Simulation summary

MgAg12Al3 (space group P4/mmm, no. 123); r²SCAN; permittivity at 633 nm (ε1) -14; permittivity at 633 nm (ε2) 8.9